Simulation summary

chalcopyrite CuBSe2; r²SCAN+D3(BJ); calculated lowest direct bandgap 1.683 eV
GeSi4 (#12); GLLB-SC; calculated lowest direct bandgap 1.324 eV
YAsSe4 (#2), at 0.5 GPa; rVV10; calculated lowest direct bandgap 0.265 eV
Cd4SnSe5 (#44); HSE06; calculated lowest direct bandgap 1.883 eV
SrV2O6 (#12); HSE06; calculated lowest direct bandgap 4.497 eV
Lu2CCl2 (#166); optB88-vdW; calculated lowest direct bandgap 1.051 eV
In3GaAlP5 (#160), on the lattice of In3GaAlAs5; SOGGA11-X; calculated lowest direct bandgap 2.715 eV
TlKF2 (#166); CAM-B3LYP; calculated lowest direct bandgap 7.691 eV